Computed values

Within HSE06, Cd3HgZn6S10 in Pm (remark: doubtful: it includes the strain energy of another functional's geometry) is found to have a Hg₂Zn₃S₅–Cd₂Zn₃S₅ mixing energy (R3m endmembers as reference) of -0.350 meV per atom.